DFT results

BEEF-vdW predicts that ordered Hf₀.₇₅Ti₀.₂₅Se₂ in #166 (remark: doubtful: the gap is so narrow that the bands may be crossed or inverted) has a calculated electronic band gap of 0.13 eV.
HSE06 predicts that the (010) surface of Ru3CuAl6 in Amm2 (4.3 Å film) (remark: doubtful) has a DOS near EF (about ±0.2 eV) of 0.339 states/eV per atom.
r2SCAN gives a (100) film of LaCoPO (about 10 Å thick, with Lu for the outermost La) a work function Φ of 4.30 eV.
r2SCAN predicts that a (001)-oriented film of Mg₂ZnZr₂ (~10 Å thick, indexed on the ordered crystal's axes, outermost Mg replaced by Hg) has a DOS near EF (about ±0.2 eV) of 0.646 states/eV per atom.
HSE06 predicts that BeCd2SeTe2 in I-4m2 has a cell volume per atom of 28.6 Å^3/atom.
PBEsol+D3 predicts that a neutral Cu interstitial in BaSrGa4O8 in P-31m (42-atom cell, from the pure elements) (remark: doubtful: it includes the strain energy of another functional's geometry) has a formation energy of 3.34 eV.
r2SCAN gives a neutral vanadium monovacancy (16-fold site) in Ti₂V₁₁ in #166 (simulation box of 52 atoms) a DOS near EF (about ±0.4 eV) of 1.290 states/eV per atom.
PBEsol gives CoIr₁₀Ni in #8 a Co–neighbour distance averaged over the 12 closest atoms of 2.658 Å and a Ni–neighbour distance averaged over the 12 closest atoms of 2.662 Å.
r2SCAN+D3(BJ)-ATM gives a Cu-for-Ir substitution in Al₉CaIr₂ in #191 (25% Cu doping) a DOS near EF (about ±0.4 eV) of 0.242 states/eV per atom.
PBEsol predicts that a neutral Ca-on-In antisite (6-fold site) in CaPd6In6 in C2/m (26-atom cell) has a DOS near EF (about ±0.4 eV) of 0.458 states/eV per atom.
r2SCAN predicts that AgCdCuGeS₂Se₂ in #5 has a calculated electronic band gap of 0.41 eV.
r2SCAN gives a neutral Y monovacancy (next to 4 Pd and 4 Zn) in Pd₂Y₃Zn in #164 (simulation box of 36 atoms) a DOS near EF (about ±0.4 eV) of 0.665 states/eV per atom.
PBEsol gives a (110)-oriented film of AlGaPtSc (~12 Å thick, indexed on the ordered crystal's axes) a cell parameter a of 5.281 Å, a lattice constant b of 6.631 Å, a mean nearest-neighbour (NN) spacing of 2.564 Å and a geometric thickness (center to center of the outermost atoms) of 10.34 Å.
EAM (force field) gives the (11-20) surface of Co3Ag2Cu2 in R3m (3.9 Å film) a surface energy per unit area of 1.59 J/m².
TASK predicts that I substituting for Te (site 2 of 3) in Sb4Se3Te3 in Cm (1 in 9) has a calculated largest eigenvalue gap in the neighborhood of the Fermi level of 0.721 eV and a calculated energy of the lowest unoccupied state relative to the highest occupied state of 0.000 eV. Experimentally, undoped Sb2Se1.5Te1.5 (alloy) has an optical gap of 0.09 eV (optical properties).
AM05 gives a Nb-for-Se substitution in Li₄O₅Se in #15 (substitution level 1/4) (remark: doubtful: it includes the strain energy of another functional's geometry) a ΔE_sub of -5.07 eV.
r2SCAN+SOC predicts that the (100) surface of Pt₄Rh₃Ru₂ in #12 (slab thickness = 10.9 Å) (remark: doubtful: it includes the strain energy of another functional's geometry) has a surface energy per unit area of 2.90 J/m².
HSE06 gives neutral Pt on the Si site in CaPt₄Si₂ in #136 (vs. pure elements, 28 atoms/cell) (remark: doubtful: it includes the strain energy of another functional's geometry) a formation energy of 1.94 eV.
r2SCAN predicts that Al₃Ga₂NP₄ in #44 has an effective mass of electrons of 0.44 m₀.
HSE06 gives S₂SeTeW₂ in #156 a calculated energy of the lowest unoccupied state relative to the highest occupied state of 0.134 eV.
PBEsol+DMFT gives Cu₂FeSe₄Si in #42 (remark: not the ground state) a calculated electronic band gap of 0.91 eV.
HSE06 gives a Ge-for-P substitution in Al₃As₃GaP in #156 (substitution level 1/4) a ΔE_sub of 2.56 eV.
optB88-vdW gives ordered Hf₀.₇₅Zr₀.₂₅Cl₂ in #8 (remark: doubtful: it includes the strain energy of another functional's geometry) a mixing energy relative to ZrCl₂ and HfCl₂ in the Fmm2 structure of 0.062 meV atom⁻¹.
r2SCAN+D3(BJ)+SOC gives the (100) surface of Mg2Y2Cu in Ibam (12.7 Å film) (remark: doubtful: it includes the strain energy of another functional's geometry) a surface energy per unit area of 1.36 J/m².